DFT results

Ru2MgCaGe2 (space group P4mm, #99) by DFT-r2SCAN → formation energy per atom -0.48 eV per atom